DFT results

Calculations on anti-NiAs-type NbN (+2% biaxial strain in the (0001) plane) with PBEsol+SOC yield a density of states within about 0.2 eV of the Fermi level of 0.236 states/eV per atom and a mean Fermi velocity of 4.539 10⁵ m/s. Calculations on L12 Al3Ti [Pm-3m] with TPSS yield a density of states within about 0.2 eV of the Fermi level of 0.577 states/eV per atom. With rSCAN, we obtain for Pt6GeSi2 [P-6] (+3% biaxial strain in the (0001) plane, other dimensions held) a density of states within about 0.2 eV of the Fermi level of 0.199 states/eV per atom. With r2SCAN+SOC, we obtain for Nb2Zr2HfN5 [R3m] a density of states within about 0.2 eV of the Fermi level of 0.340 states/eV per atom. Calculations on Ni3PtCo3W [P-4m2] with PBEsol yield a density of states within about 0.2 eV of the Fermi level of 1.071 states/eV per atom, a spin polarisation near the Fermi level of -43.48 % and a largest spin moment on one atom of 0.943 μB. With LDA, we obtain for ordered Ta0.5Nb0.5Co3 [P4/mmm] (+1% uniaxial strain along [100]) a density of states within about 0.2 eV of the Fermi level of 0.999 states/eV per atom, an energy relative to the unstrained cell of 1.121 meV/atom and a uniaxial stress, positive in tension of 2.654 GPa. Calculations on TiWN2 [P-6m2] (on the lattice of HfWN2) with PW91 yield a density of states within about 0.2 eV of the Fermi level of 0.381 states/eV per atom and a mean Fermi velocity of 2.047 10⁵ m/s. Calculations on Hf3CN2 [P-3m1] (+1.6% biaxial strain in the (0001) plane) with WC yield a density of states within about 0.2 eV of the Fermi level of 0.280 states/eV per atom.